Calculated properties

formula & symmetry & functional & E_f [eV atom⁻¹] \\
\hline
Sr-Au-In compound SrAuIn & Pnma & r2SCAN+rVV10 & -0.73 \\